## α-cristobalite SiO2(101) with 4.9 NH2 per nm², etch step (*O)2Si(OH)2 + H2O(g) + H2O(g) → (*O)Si(OH)3 + *OH + H2O(g) (H2O breaking the Si-O back bond, with a second H2O as the proton's relay; once the site has reacted with 1 H2O), 1.63 nm² cell
HSE06-D3(BJ)//r2SCAN+rVV10 with a CCSD(T) cluster correction results
remark: r2SCAN+rVV10 missed its lab check on barriers; a better way to the gas may need less; a higher saddle may lie on the way; a lower path may exist; the surface is metastable, as it has a lower form
overall barrier (largest rise from any state to a later one, desorption included): 1.22 eV

## a-InGaO (In:Ga = 1:2), O atom (bonded to 1 In and 2 Ga; 2.35 Å from the defect) at an O vacancy holding two H (charge 0; as two H on metals; the missing O was bonded to 1 In and 2 Ga; nearest metals Ga at 2.0 Å, Ga at 2.2 Å, In at 2.3 Å, Ga at 2.8 Å and Ga at 3.5 Å)
LAK on r2SCAN geometries results
remark: such values missed their lab check; a learned potential made the glass; the sign means little, as η is near 1
quadrupole coupling C_Q of ¹⁷O: 4.54 MHz

## anatase-phase TiO2 in which 1 Gd and 1 Ta replace Ti atoms in a cell of 16 formula units, lowest arrangement found, stress-free, space group P1
r2SCAN+rVV10 results
remark: not checked against measurements; 4f levels left out
calculated band gap: 2.5 eV

## reaction Co(CH3CH(CH2)NC(CH3)NCH(CH3)CH3)* → Co* + CH3CH(CH2)NC(CH3)NCH(CH3)CH3* on Co/Si-terminated CoSi(100) precovered with 15.4 Si per nm², 1.56 nm² cell
harmonic transition-state theory on r2SCAN+rVV10//rev-vdW-DF2 results
remark: the same calculation in rev-vdW-DF2 missed its lab check on clean surfaces' barriers; the surface itself rearranges; the layer rearranges into a lower form than its reference; an adsorbed state may be short-lived; the layer is metastable; the slab's lower magnetic state isn't used
log10 of the backward rate constant in s⁻¹ (300 °C, per site at unit coverages): -0.5

## Cu (Fm-3m), randomly placed S atoms on Cu sites, 2.9 per 100 lattice sites
DFT-PBEsol results
density of states at the Fermi level: 0.30 states/(eV atom)

## ferroelectric orthorhombic HfO2, defect pair of a Si atom occupying a Hf lattice site and a Ti atom occupying a Hf lattice site, in its lowest form at each charge
DD-r2SCAN results
remark: the supercell may bias an open shell's anisotropy; not checked against measurements
lowest principal value of the elastic dipole (positive if it expands the crystal) (charge -1, Fermi level at the valence band top): -16.0 eV
middle principal value of the elastic dipole (positive if it expands the crystal) (charge -1, Fermi level at the valence band top): -10.5 eV
highest principal value of the elastic dipole (positive if it expands the crystal) (charge -1, Fermi level at the valence band top): 5.0 eV

## transition state of the gas-phase oxidative addition Rh(MeCp) + CH3OH → RhH(CH3O)(MeCp), triplet path
ωB97X-D3(BJ) results
magnitude of the imaginary frequency: 1192 cm-1
total Hirshfeld charge on the first reactant's atoms: 0.14 e
net spin population on the first reactant's atoms: 1.71

## a-GaZnO (Ga:Zn = 1:1), O atom (bonded to 2 Ga and 1 Zn; 3.09 Å from the defect) at an O vacancy (charge 0; the missing O was bonded to 3 Ga; nearest metals Ga at 1.5 Å, Ga at 1.9 Å, Ga at 2.1 Å, Zn at 3.2 Å and Zn at 3.6 Å)
LAK on r2SCAN geometries results
remark: such values missed their lab check; a learned potential made the glass; includes a lasting rearrangement of the glass
quadrupole coupling C_Q of ¹⁷O: 5.34 MHz

## the reaction CNH2* → NH2* + C* on Al/Cu-terminated θ-CuAl2(101)
optB88-vdW//rev-vdW-DF2 results
remark: not checked against measurements; the surface itself rearranges
reaction energy (each species adsorbed separately): -0.82 eV

## SiO2/Si0.75Ge0.25(001) strained to Si, Si dangling bond (backed by two Si and one Ge, a centre of the Pb family) with Al in place of the Si near the interface, 0.9 Å into the Si0.75Ge0.25 from interface 1
DFT-r2SCAN results
remark: one site in one model; shallow levels aren't counted
stable charge across the gap of Si0.75Ge0.25: 0.00 e

## zinc-blende BAs, defect pair of a Si atom occupying a B lattice site and a Si atom occupying a B lattice site, in its lowest form at each charge
DFT-r2SCAN results
remark: the pair may not be bound; not checked against measurements
transition level above valence band (+1/0): 1.17 eV
pressure coefficient of the transition level's height above the valence band (+1/0): -7 meV/GPa
pressure coefficient of the transition level's depth below the conduction band (+1/0): 0 meV/GPa

## POF3/Rh(100) adsorption system
RPBE//rev-vdW-DF2 results
remark: the same calculation in rev-vdW-DF2 missed its lab check
adsorption energy (negative if bound): 0.20 eV
formation energy (against H2O(g), PH3(g), HF(g) and H2(g)): -1.02 eV

## H_i at the Si3N4/GaN interface for both polarities of GaN, 4.9 Å into the GaN from interface 2, the N face, (000-1), of GaN against Si3N4, bonded to 1 N at charge +1, bonded to 3 Ga at charge -1
DFT-HSE06 results
remark: one site in one model; a metastable level; this method missed its lab check
transition level above valence band of GaN (0/-1): 2.01 eV
transition level below conduction band of GaN (0/-1): 1.21 eV
transition level above valence band of amorphous Si3N4 (0/-1): 1.75 eV
transition level below conduction band of amorphous Si3N4 (0/-1): 2.69 eV

## gaseous SnH3(hmds), name: (bis(trimethylsilyl)amido)trihydridotin
ωB97M-V without VV10//ωB97X-D3(BJ) results
dipole moment: 0.11 D

## m-ZrO2, defect pair of a Cl atom occupying an O lattice site and a Sc atom occupying a Zr lattice site, in its lowest form at each charge
DFT-HSE06 results
remark: not checked against measurements
lowest principal value of the elastic dipole (positive if it expands the crystal) (charge +2, Fermi level at the valence band top): 6.4 eV
middle principal value of the elastic dipole (positive if it expands the crystal) (charge +2, Fermi level at the valence band top): 8.3 eV
highest principal value of the elastic dipole (positive if it expands the crystal) (charge +2, Fermi level at the valence band top): 13.6 eV

## SiH3* on Si-terminated NbSi2(10-12) precovered with 13.7 Si*/nm², 1.53 nm² cell
rev-vdW-DF2 results
remark: this method missed its lab check on clean surfaces; the layer has a lower arrangement that the search missed
formation energy (against SiH4(g) and H2(g)): -0.67 eV
change in adsorption energy from the clean surface (positive if weaker): 0.24 eV

## tetragonal SrTiO3 (I4/mcm), Mo atom occupying a Ti lattice site, charge 0, spin 1, about C4h symmetry, nucleus: Ti with 6 O at 1.88 to 1.99 Å, 3.9 Å from the atom with the most spin, mean of 2 alike
DFT-HSE06 results
remark: not checked against measurements; some of the distortion may be the host's own
quadrupole coupling eQVzz/h of ⁴⁷Ti: -11.2 MHz
field-gradient asymmetry η: 0.00

## amorphous InGaZnO_x (In/Ga/Zn molar ratio 4/1/1), In atom (bonded to 5 O at 2.10 to 2.21 Å), defect-free, quenched sample 5
r2SCAN with semicore states results
remark: such values missed their lab check, which had only other elements; a learned potential made the glass
quadrupole coupling C_Q of ¹¹⁵In: 186 MHz

## bare Au(111), band of the antisymmetric C-H stretch of CH3 bonded to Si (6 modes per cell) at the reacting site after the step SiMe3(NMe2) → SiMe3* + NMe2*, 1.2 nm² cell
rev-vdW-DF2 results
remark: such values missed their lab check in r2SCAN+rVV10; the real surface's full reconstruction is left out; the product may have lower forms
harmonic wavenumber (intensity-weighted mean): 2997 cm-1

## gaseous ZrCl3(acac), name: (acetylacetonato)trichlorozirconium
G0W0@ωB97X-D3(BJ)//ωB97X-D3(BJ) results
remark: not checked against measurements
binding energy of occupied level 19 (counted from the highest, with levels of like energy grouped): 16.2 eV
binding energy of occupied level 20 (counted from the highest, with levels of like energy grouped): 17.3 eV
binding energy of occupied level 21 (counted from the highest, with levels of like energy grouped): 17.7 eV
binding energy of occupied level 22 (counted from the highest, with levels of like energy grouped): 18.8 eV
binding energy of occupied level 23 (counted from the highest, with levels of like energy grouped): 20.3 eV
binding energy of occupied level 24 (counted from the highest, with levels of like energy grouped): 23.6 eV

## rutile MgF2 (P4_2/mnm), Pt atom occupying a Mg lattice site
DD-RSH-CAM results
remark: this charge state isn't settled
distance from the Pt atom to its nearest neighbour, F (charge +2): 1.89 Å
displacement of the Pt atom from the lattice site (charge +2): 0.01 Å
distance from the Pt atom to its nearest neighbour, F (charge +1): 1.94 Å
displacement of the Pt atom from the lattice site (charge +1): 0.01 Å
distance from the Pt atom to its nearest neighbour, F (charge 0): 2.15 Å
displacement of the Pt atom from the lattice site (charge 0): 0.00 Å

## adsorbate-free AlAs(110), neutral Si atom on As's site, 1.36 nm² cell
r2SCAN+rVV10 results
remark: this method missed its lab check; includes a rearrangement of the surface
segregation energy from the sixth atomic layer to the second atomic layer (negative if favourable): -0.24 eV

## F-43m ZnSe containing 3.4×10²⁰ cm⁻³ of Al_Zn defects (1.56% of Zn sites), periodic array of neutral dopants, at the undoped r2SCAN lattice, site symmetry -43m
DFT-r2SCAN results
remark: not checked against measurements
mean nearest-neighbor distance of Al: 2.417 Å
displacement of Al from the lattice site: 0.00 Å
mean nearest-neighbor distance of the replaced atom in the undoped host: 2.454 Å

## β-Ga2O3 (C2/m), Ge on Ga's site next to Mg on Ga's site, in its lowest form at each charge
DFT-HSE06 results
remark: the supercell may bias an open shell's anisotropy; not checked against measurements
lowest principal value of the elastic dipole (positive if it expands the crystal) (charge +1, Fermi level at the valence band top): -1.6 eV
middle principal value of the elastic dipole (positive if it expands the crystal) (charge +1, Fermi level at the valence band top): 4.5 eV
highest principal value of the elastic dipole (positive if it expands the crystal) (charge +1, Fermi level at the valence band top): 6.9 eV